Simulation summary

At the PBE level, Ruddlesden–Popper Sr<sub>2</sub>FeO<sub>3</sub>F (+1% biaxial strain in the (001) plane, other dimensions held) shows a mean distance to the closest neighbouring atom of 2.194 Å, a min. F–1NN distance of 2.503 Å and a distance from fluorine to the furthest atom in its first coordination sphere of 3.240 Å.

According to PET-MAD-S 1.6 (machine-learned potential), Ga2S2Se (Imm2) (+2.4% biaxial strain in the (100) plane, other dimensions held) (remark: without LO-TO splitting) has a highest optical phonon frequency at Γ of 326 cm⁻¹.